According to r2SCAN+rVV10, glassy InGeSiOx (In:Ge:Si = 50:30:20) (remark: a learned potential made the glass) has a density ρ of 5.23 g/cc.